With DFT-PBEsol, we obtain for AuCa2O2I [R-3m, No. 166] (-0.75% biaxial strain in the (10-10) plane) a computed minimum direct energy gap of 2.586 eV. Calculations on MgCN2 [R-3m] (-1.5% biaxial strain in the (11-20) plane) with DFT-HSE06 yield a computed minimum direct energy gap of 5.807 eV, a direction-averaged hole mass mh (harmonic mean) of 1.111 mₑ, an energy relative to the unstrained structure of 4.625 meV atom⁻¹ and an avg. in-plane stress (+ = tension) of -4.596 GPa. With DFT (LDA), we obtain for Sn2MoHfS8 [C2/m, No. 12] a computed band gap of 0.00 eV. Calculations on PdIn2F5 [P4/mmm] (-1% biaxial strain in the (001) plane) with LAK yield a density of electronic states g(E) within roughly 0.2 eV on either side of the Fermi level of 0.074 states/eV per atom. With DFT-r2SCAN, we obtain for Zn3Hg2MgTe6 [Pmm2, No. 25] a formation energy from the elements of -0.51 eV atom⁻¹. With SevenNet-l3i5 (machine-learned potential), we obtain for L12 PtNi3 a Hill-averaged shear modulus GH of 76.64 GPa, a VRH-averaged elastic modulus E of 205.2 GPa, an elastic stiffness c11 of 279.5 GPa, an elastic stiffness c12 of 178.8 GPa, an elastic stiffness c44 of 101.6 GPa and a Voigt-Reuss-Hill Poisson ratio ν_VRH of 0.339. With DFT-HSE06, we obtain for ZrBiLaSrO6 [R3, No. 146] a formation energy from the elements of -2.86 eV atom⁻¹. Calculations on MgCaRb2Sb2 [P-4m2, No. 115] (-1% uniaxial strain along [001]) with PBEsol+D3 yield an average electron effective mass of 0.15 mₑ. With SG4, we obtain for NaVN2 [Fd-3m] a volume per atom of 17.0 Å³ per atom. Calculations on Cr2Ta5 [R-3m, No. 166] (+0.75% biaxial strain in the (0001) plane) with PET-OMAD-S (machine-learned potential) yield an energy relative to the unstrained structure of 1.307 meV atom⁻¹ and an avg. in-plane stress (+ = tension) of 1.799 GPa. Calculations on HfSe2 [Pca21] with DFT-r2SCAN yield a Hill-averaged shear modulus GH of 41.21 GPa, a VRH-averaged elastic modulus E of 106.6 GPa, a Voigt-Reuss-Hill Poisson ratio ν_VRH of 0.293, an isotropic aggregate VP of 4.153 km/s and a S-wave velocity of the polycrystalline material of 2.245 km/s. Calculations on Ag3Nb [P4/nmm, No. 129] (-1.5% uniaxial strain along [001], other dimensions held) with DFT-r2SCAN yield a reflectivity R(λ = 589 nm) of 66.92 %, a 589 nm refractive index of 2.096, an extinction coefficient k at 589 nm of 3.970, a 193 nm refractive index of 1.061 and an extinction coefficient k at 193 nm of 1.774.